| compound | space group | theory | enthalpy of formation [eV per atom] |
|---|---|---|---|
| ordered Cd₀.₅Hg₀.₂₅Zn₀.₂₅S | Amm2, orthorhombic | DFT (PBEsol) | -0.53 |